{"formula": "Sr2LaMoO6", "sg": "P21/c", "xc": "r²SCAN+U", "magnitude of the La quadrupole coupling constant [MHz]": 44.0, "frequency of the uppermost La NQR line [MHz]": 9.12, "principal component of the electric field gradient at the molybdenum site [×10²¹ V/m²]": 7.47, "η of the EFG at Mo": 0.48, "magnitude of the Mo quadrupole coupling constant [MHz]": 3.97, "frequency of the uppermost Mo NQR line [MHz]": 1.14}
{"formula": "Sc₃Au₄Ga₄ intermetallic", "sg": "Immm, no. 71", "xc": "DFT (r2SCAN)", "average interband ε₂ between 800 and 2500 nm": 32}